Simulation summary

compound  theory  calculated energy gap [eV]
gamma-lithium orthothiophosphate  hybrid DFT (HSE06)  3.93